Computed values

Calculations on Zr₂TaNb₅Se₁₂ (P1, #1) with SCAN+rVV10 yield an effective mass of electrons of 1.16 m_e.

Calculations on BeCdGe₂As₄ (I4̄, #82) with rev-vdW-DF2 (remark: doubtful) yield an effective mass of electrons of 0.04 m_e.

With r2SCAN+D3(BJ), we obtain for CdZn₅S₅Se (P3m1, #156) an effective mass of electrons of 0.18 m_e.

With DFT (r2SCAN), we obtain for LiScAuAl (F4̄3m, #216) an effective mass of electrons of 0.77 m_e.

With rVV10, we obtain for PbBi2S4 (R-3m) an effective mass of electrons of 0.21 m_e.

With WC, we obtain for HfZr3O8 (C222) an effective mass of electrons of 0.60 m_e.

With optB88-vdW, we obtain for BePb₄SSe₄ (R3m, #160) an effective mass of electrons of 0.69 m_e.

Calculations on Be4CdTe5 (I-4m2) with DFT (LDA) yield an effective mass of electrons of 0.36 m_e.

Calculations on Cs₂AuCl (R3̄m, #166) with DFT (PBEsol) yield an effective mass of electrons of 0.44 m_e.

Calculations on Rb₂KNbO₄ (I4̄2m, #121) with TM yield an effective mass of electrons of 0.62 m_e.

With LDA+U, we obtain for SrFe₂O₆ (P3̄1m, #162) (remark: not the ground state) an effective mass of electrons of 1.34 m_e.

With HSE12, we obtain for Cd2La2CuAgP4 (Cm) (remark: doubtful) an effective mass of electrons of 0.32 m_e.

With AM05, we obtain for Ag2ScAlO4 (P-3m1) (1 + 1 superlattice) an effective mass of electrons of 0.48 m_e.

With DFT (PBEsol), we obtain for zinc hexafluorotitanate (ZnTiF₆) (Fm3̄m, #225) (remark: doubtful) an effective mass of electrons of 6.53 m_e.

Calculations on Na₃La₃S₃Te₂Se (Cm, #8) with hybrid DFT (HSE06) (remark: doubtful) yield an effective mass of electrons of 0.56 m_e.

Calculations on Ba₃SrAu₂O₄Br₂ (Cm, #8) with DFT (PBEsol) (remark: doubtful) yield an effective mass of electrons of 0.63 m_e.